Calculated properties

crystal, space group, case, functional, remark, result
tungsten monocarbide, #187, "random distribution of F on the C sublattice, concentration 24% on the carbon sublattice, 11.8 per 100 sites overall", PBEsol, many defects may have changed form on relaxing, mass per unit volume 15.1 g cm⁻³; volumetric strain with respect to the ideal crystal with an equal number of sites (error bar of at least 0.5 percentage points) 5.3 %
elemental ruthenium, #194, "random distribution of As on the Ru sublattice, 12.0 defects per 100 lattice sites", PBEsol, -, mass per unit volume 12.1 g cm⁻³; volumetric strain with respect to the ideal crystal with an equal number of sites (error bar of at least 0.5 percentage points) 1.7 %
Ta36Al24C40 (amorphous), -, liquid-quenched, PBEsol, some light atoms bonded to each other; a learned potential made the glass, gravimetric density 9.94 g cm⁻³
"Hf0.5Zr0.5O2:Y,F (P21/c monoclinic) with 12.5% cation-site Y and 6.25% anion-site F", -, "fully relaxed Hf14Zr14Y4O60F4 supercell, one special quasi-random structure", r2SCAN+rVV10, -, mass per unit volume 7.549 g cm⁻³; effective infrared-active mode frequency 340 cm^-1
"La-doped monoclinic HfO2 (P21/c) with 12.5% of the cation sites substituted and charge-compensating vacancies on 3.12% of the O sites, the dopants filling adjacent cation planes one after another, normal to the a axis of the polar phase", -, "no external stress, supercell composition Hf28La4O62", r2SCAN+rVV10, -, mass per unit volume 9.560 g cm⁻³; effective infrared-active mode frequency 311 cm^-1
solid Al2(C5H10N)2(Me)4 (C5H10N has SMILES [NH-]C1CCCC1), -, "crystal of discrete molecules, P41212, 4 f.u. per primitive cell", rev-vdW-DF2, -, volumetric mass density 1.099 g cm⁻³; lattice constant a 11.918 Å; lattice constant c 12.015 Å
Mo54Si36N10 (amorphous), -, liquid-quenched, PBEsol, a learned potential made the glass, gravimetric density 7.66 g cm⁻³
"Pca2₁ ZrO2 with 6.25% Eu on cation sites, compensated by vacancies on 1.56% of O sites", -, "fully relaxed Zr30Eu2O63 supercell, one special quasi-random structure", r2SCAN+rVV10, -, mass per unit volume 6.101 g cm⁻³; effective infrared-active mode frequency 285 cm^-1